DFT results

| crystal | symmetry | theory | remark | average altermagnetic spin splitting (HSE06) [eV] |
|---|---|---|---|---|
| CuFeS2 | Fmm2 | a study of an altermagnet's splitting in HSE06 (with r²SCAN's k-mesh correction) | from a coarse k-mesh | 0.086 |